an isolated pair of neutral Os and Pb atoms, lowest electronic state found, relative to the separate atoms
functional: scalar-relativistic LDA
remark: not checked against measurements; lacks spin-orbit coupling, which matters here
interaction potential at an internuclear distance of 2 Å: -0.453 eV
interaction potential at an internuclear distance of 2.2 Å: -3.600 eV
interaction potential at an internuclear distance of 2.4 Å: -4.481 eV

system of two uncharged Mn atoms in free space, ΔE = E_pair − ΣE_atom, lowest electronic state identified
functional: scalar-relativistic PBE0
remark: not checked against measurements
interaction potential at an internuclear distance of 0.2 Å: 11452.0 eV
interaction potential at an internuclear distance of 0.25 Å: 6949.9 eV
interaction potential at an internuclear distance of 0.3 Å: 4446.5 eV
interaction potential at an internuclear distance of 0.35 Å: 3000.2 eV
interaction potential at an internuclear distance of 0.4 Å: 2120.7 eV
interaction potential at an internuclear distance of 0.45 Å: 1536.5 eV

isolated system of one neutral boron atom and one neutral sodium atom, ΔE = E_pair − ΣE_atom, lowest electronic state identified
functional: scalar-relativistic PBE0
remark: not checked against measurements
interaction potential at an internuclear distance of 0.05 Å: 11364.4 eV
interaction potential at an internuclear distance of 0.07 Å: 7279.4 eV
interaction potential at an internuclear distance of 0.1 Å: 4360.1 eV
interaction potential at an internuclear distance of 0.125 Å: 3069.0 eV
interaction potential at an internuclear distance of 0.15 Å: 2256.7 eV
interaction potential at an internuclear distance of 0.2 Å: 1343.2 eV

isolated system of one neutral silicon atom and one neutral manganese atom, ΔE = E_pair − ΣE_atom, lowest electronic state identified
functional: scalar-relativistic Hartree-Fock
remark: not checked against measurements
interaction potential at an internuclear distance of 0.45 Å: 984.1 eV
interaction potential at an internuclear distance of 0.5 Å: 733.0 eV
interaction potential at an internuclear distance of 0.6 Å: 434.7 eV
interaction potential at an internuclear distance of 0.7 Å: 273.0 eV
interaction potential at an internuclear distance of 0.8 Å: 170.1 eV
interaction potential at an internuclear distance of 0.9 Å: 105.2 eV

isolated system of one neutral helium atom and one neutral tantalum atom, ΔE = E_pair − ΣE_atom, lowest electronic state identified
functional: scalar-relativistic CCSD(T)
remark: not checked against measurements; lacks spin-orbit coupling, which matters here
interaction potential at an internuclear distance of 0.6 Å: 139.7 eV
interaction potential at an internuclear distance of 0.7 Å: 83.34 eV
interaction potential at an internuclear distance of 0.8 Å: 51.90 eV
interaction potential at an internuclear distance of 0.9 Å: 33.15 eV
interaction potential at an internuclear distance of 1 Å: 21.21 eV
interaction potential at an internuclear distance of 1.1 Å: 13.51 eV

an isolated pair of neutral F and Rh atoms, lowest electronic state found, relative to the separate atoms
functional: scalar-relativistic CCSD(T)
remark: not checked against measurements
interaction potential at an internuclear distance of 1.3 Å: 7.382 eV
interaction potential at an internuclear distance of 1.4 Å: 2.420 eV
interaction potential at an internuclear distance of 1.5 Å: -0.558 eV
interaction potential at an internuclear distance of 1.6 Å: -2.338 eV

isolated system of one neutral gallium atom and one neutral bismuth atom, ΔE = E_pair − ΣE_atom, lowest electronic state identified
functional: scalar-relativistic ωB97M-V
remark: not checked against measurements; lacks spin-orbit coupling, which matters here
interaction potential at an internuclear distance of 1.1 Å: 134.5 eV
interaction potential at an internuclear distance of 1.2 Å: 85.09 eV
interaction potential at an internuclear distance of 1.3 Å: 54.43 eV
interaction potential at an internuclear distance of 1.4 Å: 35.01 eV
interaction potential at an internuclear distance of 1.5 Å: 22.47 eV
interaction potential at an internuclear distance of 1.6 Å: 14.27 eV

isolated system of one neutral phosphorus atom and one neutral chlorine atom, ΔE = E_pair − ΣE_atom, lowest electronic state identified
functional: scalar-relativistic LDA
remark: not checked against measurements
interaction potential at an internuclear distance of 1 Å: 70.39 eV
interaction potential at an internuclear distance of 1.1 Å: 43.61 eV
interaction potential at an internuclear distance of 1.2 Å: 25.52 eV
interaction potential at an internuclear distance of 1.3 Å: 13.76 eV
interaction potential at an internuclear distance of 1.4 Å: 6.277 eV
interaction potential at an internuclear distance of 1.5 Å: 1.608 eV

system of two uncharged Ir atoms in free space, ΔE = E_pair − ΣE_atom, lowest electronic state identified
functional: scalar-relativistic LDA
remark: not checked against measurements; lacks spin-orbit coupling, which matters here
interaction potential at an internuclear distance of 1.1 Å: 181.9 eV
interaction potential at an internuclear distance of 1.2 Å: 108.0 eV
interaction potential at an internuclear distance of 1.3 Å: 62.67 eV
interaction potential at an internuclear distance of 1.4 Å: 34.82 eV
interaction potential at an internuclear distance of 1.5 Å: 17.77 eV
interaction potential at an internuclear distance of 1.6 Å: 7.410 eV

an isolated pair of neutral Ar and Br atoms, lowest electronic state found, relative to the separate atoms
functional: scalar-relativistic MP2
remark: not checked against measurements
interaction potential at an internuclear distance of 0.9 Å: 185.6 eV
interaction potential at an internuclear distance of 1 Å: 124.8 eV
interaction potential at an internuclear distance of 1.1 Å: 83.02 eV
interaction potential at an internuclear distance of 1.2 Å: 55.43 eV
interaction potential at an internuclear distance of 1.3 Å: 37.59 eV
interaction potential at an internuclear distance of 1.4 Å: 26.16 eV

an isolated pair of neutral V and Kr atoms, lowest electronic state found, relative to the separate atoms
functional: scalar-relativistic PBE0
remark: not checked against measurements
interaction potential at an internuclear distance of 0.25 Å: 8771.9 eV
interaction potential at an internuclear distance of 0.3 Å: 5751.9 eV
interaction potential at an internuclear distance of 0.35 Å: 3990.3 eV
interaction potential at an internuclear distance of 0.4 Å: 2723.9 eV
interaction potential at an internuclear distance of 0.45 Å: 1915.4 eV
interaction potential at an internuclear distance of 0.5 Å: 1393.1 eV

isolated system of one neutral iridium atom and one neutral thallium atom, ΔE = E_pair − ΣE_atom, lowest electronic state identified
functional: scalar-relativistic PBE0
remark: not checked against measurements; lacks spin-orbit coupling, which matters here
interaction potential at an internuclear distance of 1.2 Å: 149.0 eV
interaction potential at an internuclear distance of 1.3 Å: 96.53 eV
interaction potential at an internuclear distance of 1.4 Å: 62.34 eV
interaction potential at an internuclear distance of 1.5 Å: 39.97 eV
interaction potential at an internuclear distance of 1.6 Å: 25.32 eV
interaction potential at an internuclear distance of 1.8 Å: 9.367 eV

isolated system of one neutral germanium atom and one neutral bromine atom, ΔE = E_pair − ΣE_atom, lowest electronic state identified
functional: scalar-relativistic r²SCAN
remark: not checked against measurements
interaction potential at an internuclear distance of 2 Å: -2.780 eV

isolated system of one neutral technetium atom and one neutral palladium atom, ΔE = E_pair − ΣE_atom, lowest electronic state identified
functional: scalar-relativistic LDA
remark: not checked against measurements
interaction potential at an internuclear distance of 1.3 Å: 41.75 eV
interaction potential at an internuclear distance of 1.4 Å: 24.42 eV
interaction potential at an internuclear distance of 1.5 Å: 13.86 eV
interaction potential at an internuclear distance of 1.6 Å: 7.293 eV
interaction potential at an internuclear distance of 1.8 Å: 0.211 eV
interaction potential at an internuclear distance of 2 Å: -2.826 eV

isolated system of one neutral phosphorus atom and one neutral tin atom, ΔE = E_pair − ΣE_atom, lowest electronic state identified
functional: scalar-relativistic ωB97M-V
remark: not checked against measurements
interaction potential at an internuclear distance of 0.25 Å: 8003.5 eV
interaction potential at an internuclear distance of 0.3 Å: 5339.3 eV
interaction potential at an internuclear distance of 0.35 Å: 3696.5 eV
interaction potential at an internuclear distance of 0.4 Å: 2597.4 eV
interaction potential at an internuclear distance of 0.45 Å: 1874.6 eV
interaction potential at an internuclear distance of 0.5 Å: 1388.7 eV

an isolated pair of neutral He and Sn atoms, lowest electronic state found, relative to the separate atoms
functional: scalar-relativistic Hartree-Fock
remark: not checked against measurements
interaction potential at an internuclear distance of 0.1 Å: 6730.1 eV
interaction potential at an internuclear distance of 0.125 Å: 4645.9 eV
interaction potential at an internuclear distance of 0.15 Å: 3384.2 eV
interaction potential at an internuclear distance of 0.2 Å: 2015.3 eV
interaction potential at an internuclear distance of 0.25 Å: 1307.8 eV
interaction potential at an internuclear distance of 0.3 Å: 878.9 eV